Calculated properties

Y2Ge2Bi in #127 by r²SCAN -> mean density of states in a window of roughly ±0.4 eV centred on EF 0.493 states/eV per atom
Ba2AuSb in #123, calcium on the barium site (CaBa), substituted fraction x = 1/16 by GGA-PBEsol -> mean density of states in a window of roughly ±0.4 eV centred on EF 0.392 states/eV per atom
Mo3SnS6Se2 in #156, neutral selenium-on-molybdenum antisite defect (SeMo) (site 1 of 3), cell size N_atoms = 36 by r2SCAN+rVV10 -> mean density of states in a window of roughly ±0.4 eV centred on EF 0.112 states/eV per atom
Ba5P3 in #193 by OFR2 -> mean density of states in a window of roughly ±0.4 eV centred on EF 0.352 states/eV per atom
Y2TiNbSi2 in #115 by r²SCAN -> mean density of states in a window of roughly ±0.4 eV centred on EF 0.681 states/eV per atom, maximum site-projected spin moment 0.187 Bohr magnetons
SrPdZnGa2 in #119 by vdW-DF2 -> mean density of states in a window of roughly ±0.4 eV centred on EF 0.490 states/eV per atom
ZrPtSe2Te2 in #156, neutral vacant selenium site (VSe) (site 3 of 4), cell size N_atoms = 36 by N12 -> mean density of states in a window of roughly ±0.4 eV centred on EF 0.436 states/eV per atom
MgScNi in #157, cobalt on the nickel site (CoNi) (9-fold site), substituted fraction x = 1/9 by HSE12 -> mean density of states in a window of roughly ±0.4 eV centred on EF 0.531 states/eV per atom
Ti3WAl2C2 in #156, neutral tungsten-on-aluminum antisite defect (WAl) (next to 6 Al and 6 Ti), cell size N_atoms = 32 by r²SCAN -> mean density of states in a window of roughly ±0.4 eV centred on EF 0.459 states/eV per atom
Ag2Cu2Al3 in #160, neutral vacant silver site (VAg) (next to 9 Ag and 3 Cu), cell size N_atoms = 28 by HSE -> mean density of states in a window of roughly ±0.4 eV centred on EF 0.237 states/eV per atom
MoCo6Al in #187, neutral molybdenum-on-cobalt antisite defect (MoCo) (site 2 of 2), cell size N_atoms = 24 by r²SCAN -> mean density of states in a window of roughly ±0.4 eV centred on EF 0.865 states/eV per atom, electron spin polarization in an energy window around EF -39.06 %, cell spin magnetic moment 18.17 Bohr magnetons, maximum site-projected spin moment 1.444 Bohr magnetons
La2Ir2Al3 in C2/m by optB88-vdW -> mean density of states in a window of roughly ±0.4 eV centred on EF 0.633 states/eV per atom
Pt2Pd3 in #139, neutral vacant platinum site (VPt), cell size N_atoms = 25 by OFR2 -> mean density of states in a window of roughly ±0.4 eV centred on EF 1.631 states/eV per atom
ZrW2CrMo2N6 in #149 by DFT-LDA -> mean density of states in a window of roughly ±0.4 eV centred on EF 0.491 states/eV per atom
Zr2TaSe6, nanosheet by GGA-PBEsol -> mean density of states in a window of roughly ±0.4 eV centred on EF 0.357 states/eV per atom
Mn2ZnC in #194, nitrogen on the carbon site (NC), with 12.5% nitrogen by DFT-LDA -> mean density of states in a window of roughly ±0.4 eV centred on EF 0.559 states/eV per atom, electron spin polarization in an energy window around EF -7.77 %, cell spin magnetic moment 31.85 Bohr magnetons, maximum site-projected spin moment 2.194 Bohr magnetons